Simulation summary

r2SCAN meta-GGA run on cubic Si (silicon) [Fd-3m, No. 227], La_i at the 90° Shockley partial, Burgers vector 1/6⟨112⟩, line along ⟨110⟩, glide plane (111), core structure: glide set, with the double-period reconstruction, one defect per 15.4 Å of line (remark: not checked against measurements) finished: +2/+1 charge-state transition energy at the dislocation core, referenced to the bulk valence band edge = 0.22 eV, bulk defect level (+1/0) above E_v = 0.43 eV, bulk defect level (0/-1) above E_v = 0.70 eV
r2SCAN meta-GGA run on cubic GaAs (gallium arsenide) [F-43m, No. 216], O_As at the Ga core of the 90° Shockley partial dislocation, Burgers vector 1/6⟨112⟩, line along ⟨110⟩, glide plane (111), core structure: glide set, with the double-period reconstruction, one defect per 16.0 Å of line (remark: not checked against measurements; includes the potential of a charged line, which depends on the cell) finished: +1/-1 charge-state transition energy at the dislocation core, referenced to the bulk valence band edge = 0.75 eV
r2SCAN meta-GGA run on hexagonal SiC (silicon carbide) [P6_3mc, No. 186], V_Si in the C core of the 90° basal-plane Shockley partial dislocation, 4H polytype, Burgers vector 1/3⟨1-100⟩, line along ⟨11-20⟩, glide plane (0001), core structure: glide set, with the double-period reconstruction, one defect per 12.3 Å of line (remark: not checked against measurements; a neighbour fills the vacancy at the core or in the bulk) finished: bulk defect level (-1/-2) above E_v = 2.01 eV, bulk defect level (-2/-3) above E_v = 2.33 eV